{"compound": "tetragonal Sn5Sb4As", "space_group": "I4/mmm", "method": "r²SCAN+rVV10", "mean Bader charge (Sn) [e]": 0.44, "mean Bader charge (Sb) [e]": -0.36, "mean Bader charge (As) [e]": -0.74}
{"compound": "tetragonal Nb-In compound Nb3In", "space_group": "P4/mmm", "method": "r2SCAN", "plasma frequency [eV]": 3.86, "rms Fermi velocity [×10⁵ m/s]": 4.56, "resistivity times mean free path [×10⁻¹⁶ Ω m²]": 15.9, "lowest plasma frequency [eV]": 3.00, "highest plasma frequency [eV]": 4.23, "resistivity times mean free path along best axis [×10⁻¹⁶ Ω m²]": 13.7}
{"compound": "monoclinic Y3Ni3Ge (yttrium nickel germanide)", "space_group": "C2/m", "method": "r2SCAN", "interband ε2 (3 eV)": 10, "interband ε2 (5 eV)": 6.5}
{"compound": "rhombohedral Ca-La-Mg-In compound Ca2LaMg2In2", "space_group": "R-3m", "method": "r2SCAN", "states at the Fermi level per eV per atom of its element (Ca 3d)": 0.48, "states at the Fermi level per eV per atom of its element (La 5d)": 0.99, "states at the Fermi level per eV per atom of its element (La 4f)": 0.052, "states at the Fermi level per eV per atom of its element (In 5s)": 0.007, "states at the Fermi level per eV per atom of its element (In 5p)": 0.27}
{"compound": "CaRuSi", "space_group": "P4/nmm", "method": "r2SCAN", "shear modulus [GPa]": 48.0, "Young's modulus [GPa]": 118, "Poisson ratio": 0.23, "density [g/cm³]": 4.68, "hydrostatic bulk modulus [GPa]": 63.2, "universal anisotropy index": 1.5}
{"compound": "orthorhombic Sr-In-Bi compound Sr2In3Bi3", "space_group": "Pmmm", "method": "r²SCAN+rVV10", "reflectance (450 nm) [%]": 72, "reflectance (550 nm) [%]": 73, "reflectance (633 nm) [%]": 74, "reflectance (650 nm) [%]": 73}
{"compound": "tetragonal Mg-W-Rh compound Mg3WRh4", "space_group": "I4/mmm", "method": "r2SCAN", "interband ε2 (3 eV)": 20, "interband ε2 (5 eV)": 8.5}
{"compound": "Nb5In2", "space_group": "C2/m", "method": "r2SCAN", "interband ε2 (3 eV)": 19, "interband ε2 (5 eV)": 11}
{"compound": "cubic Fe3Sb (iron antimonide)", "space_group": "Fm-3m", "method": "r2SCAN", "magnetisation [T]": 1.57, "spin polarisation at Fermi level [%]": -51}
{"compound": "MgNiIrSn", "space_group": "I-4m2", "method": "r2SCAN", "resistivity times mean free path along worst axis [×10⁻¹⁶ Ω m²]": 20.0}
{"compound": "Sc2FePt3Si4", "space_group": "P-4m2", "method": "r2SCAN", "net magnetic moment [μB per atom]": 0.00}
{"compound": "BaYPd2Al4", "space_group": "Amm2", "method": "r2SCAN", "nearest neighbours (Pd–Al) [Å]": 2.52, "nearest neighbours (Y–Pd) [Å]": 3.02, "nearest neighbours (Ba–Pd) [Å]": 3.04}